{"compound": "reduced-density amorphous InGaZnO4 (ρ = 4.75 g cm⁻³)", "system": "Zn atom (bonded to 4 O at 1.91 to 1.99 Å), defect-free, quenched sample 6", "method": "r²SCAN", "remark": "such values missed their lab check; a learned potential made the glass; the sign means little, as η is near 1", "quadrupole coupling C_Q of ⁶⁷Zn [MHz]": 18.7, "field-gradient asymmetry η": 0.95}